Sr2Ag2PBi (11-20) (P3m1, trigonal) (film 9.3 angstroms in thickness) was studied in GGA-PBEsol, where its specific surface energy equals 0.60 J m⁻².